DFT results

monoclinic ordered In0.25Ga0.75Se (space group Cm) by SevenNet-0+D3(BJ) (machine-learned potential) -> softest optical mode frequency at q = 0 (negative if unstable) 36.09 1/cm